GGA-PBE run on NbTa2CN2 (Pm, No. 6) finished: formation energy from the elements = -0.9 eV per atom
LDA run on Co3Mo3Ge2Si (P-6, No. 174) finished: formation energy from the elements = -0.3 eV per atom
GGA-PBE run on orthorhombic TiNiSi (Pnma) (remark: doubtful: it includes the strain energy of another functional's geometry) finished: formation energy from the elements = -0.8 eV per atom
LDA run on AlCuCl4 (P2/m, No. 10) (remark: doubtful: it includes the strain energy of another functional's geometry) finished: formation energy from the elements = -1.3 eV per atom
r²SCAN run on TiBaLiH6 (F-43m, No. 216) (remark: doubtful: it includes the strain energy of another functional's geometry) finished: formation energy from the elements = -0.3 eV per atom
GGA-PBE run on Mg2PdZn (P4/mmm) finished: formation energy from the elements = -0.4 eV per atom
TPSS run on PdK2Cl4 (P4/mmm, No. 123) (remark: doubtful: it includes the strain energy of another functional's geometry) finished: formation energy from the elements = -1.4 eV per atom; vs experimental value: formation enthalpy = -1095 kJ/mol (298 K)
LAK run on TaTiSiGe (Pm) finished: formation energy from the elements = -0.4 eV per atom
GGA-PBEsol run on Zn2Sr (Cmmm, No. 65) finished: formation energy from the elements = -0.2 eV per atom
optB86b-vdW run on Hf5S3Se7 (Cm, No. 8) (remark: doubtful: it includes the strain energy of another functional's geometry) finished: formation energy from the elements = -1.5 eV per atom
r²SCAN run on SnAl2BaO6 (P4/mmm, No. 123) finished: formation energy from the elements = -2.5 eV per atom
r²SCAN run on TiSnPb2O6 (Pmm2, No. 25) (remark: doubtful: it includes the strain energy of another functional's geometry) finished: formation energy from the elements = -2.1 eV per atom
r²SCAN run on Zr2SnBaO6 (I-42m, No. 121) finished: formation energy from the elements = -3.1 eV per atom
GGA-PBE run on SnGaNb6 (Pm-3, No. 200) finished: formation energy from the elements = -0.2 eV per atom
rVV10 run on SnGe2C3 (Imm2, No. 44) (remark: doubtful: it includes the strain energy of another functional's geometry) finished: formation energy from the elements = 0.6 eV per atom
LDA run on Cr2CuAgSe4 (Cm, No. 8) finished: formation energy from the elements = -0.2 eV per atom